We ran r²SCAN+rVV10 on the reaction SiMe2(nBu)(NMe2) → SiMe2(nBu)* + NMe2* (SiMe2(nBu)(NMe2) = butyl(dimethylamino)dimethylsilane) on bare W(110) slab (cell footprint 1.13 nm²) (remark: crowded by its periodic images) and found that its atoms-in-molecules (AIM) charge of the reacting W atom at the transition state is -0.01 e, its atoms-in-molecules (AIM) charge of the reacting Si atom at the transition state is 2.15 e and its atoms-in-molecules (AIM) charge of the reacting N atom at the transition state is -1.28 e.